Computed values

crystal & case & functional & remark & stable charge state at the VBM of amorphous Si3N4 [e] & stable charge state with the Fermi level at the conduction band minimum of a-Si3N4 [e] \\
\hline
an O vacancy near the interface of SiO2 on Si3N4 & 0.2 Å into the amorphous SiO2 from interface 2, at a site bonded to 2 Si & HSE06 & one site in one model; shallow levels aren't counted; the defect moves or rebonds away from this site & 2 & 0.00 \\